- Sc3CAs in Cmcm: PET-OMat-S (machine-learned potential) Hill-averaged shear modulus G_H 58.39 GPa, Young's modulus E in the Hill approximation 146.0 GPa, Poisson's ratio (Hill) 0.250, polycrystalline longitudinal sound velocity 6.435 km/s, polycrystalline transverse sound velocity 3.715 km/s, Θ_D (elastic) 473.8 K
- FeCo3B4 in Pm: PET-OMat-S (machine-learned potential) Hill-averaged shear modulus G_H 144.7 GPa, Young's modulus E in the Hill approximation 372.3 GPa, Poisson's ratio (Hill) 0.287, polycrystalline longitudinal sound velocity 8.117 km/s, polycrystalline transverse sound velocity 4.438 km/s, Θ_D (elastic) 743.1 K